Calculated properties

[r2SCAN on HSE06 geometries] HfO2 (Pca21), Zr on Hf's site, charge -1, spin 1/2, about C1 symmetry, nucleus: Hf with 7 O at 2.06 to 2.22 Å, 3.51 Å from the atom with the most spin (remark: the electron may be partly the host's own): net spin within the atom's Voronoi cell = 0.017 electrons
[DD-PBE0 on HSE06 geometries] 3C-silicon carbide (F-43m), H-P pair (H_{i}–P_{Si}), 3C polytype, charge +1, spin 1/2, about C3v symmetry, nucleus: P with 1 H at 1.72 Å and 3 C at 1.77 Å, part of the defect and with the most spin (remark: this charge is never the stable one): net spin within the atom's Voronoi cell = 0.354 electrons